First-principles data

| Compound | Space group | Functional | Remark | Energy of mixing from Al5GaN6 and In5GaN6 in the P31m structure [meV/atom] |
|---|---|---|---|---|
| Al$_{2}$In$_{3}$GaN$_{6}$ | Cm | WC | doubtful: it includes the strain energy of another functional's geometry | 19.02 |